Boltzmann equation in the hybrid HSE06, with Zn's mass set to 45 predicts that ilmenite-type ZnSnO3 (R-3) (temperature: 300, mass of: Zn, mass: 45.0) has a mean lattice thermal conductivity at 300 K by the Boltzmann equation in HSE06, with one element's mass changed of 6.96 W/(m K), a lattice thermal conductivity in its best direction at 300 K by the Boltzmann equation in HSE06, with one element's mass changed of 7.71 W/(m K), a lattice thermal conductivity in its worst direction at 300 K by the Boltzmann equation in HSE06, with one element's mass changed of 5.47 W/(m K), a ratio of the best direction's lattice thermal conductivity to the worst's at 300 K by the Boltzmann equation in HSE06, with one element's mass changed of 1.41, a mean lattice thermal conductivity with one isotope of each element at 300 K by the Boltzmann equation in HSE06, with one element's mass changed of 7.03 W/(m K) and a mean width of the phonons, as a share of their frequency, at 300 K by the Boltzmann equation in HSE06, with one element's mass changed of 2.45 %.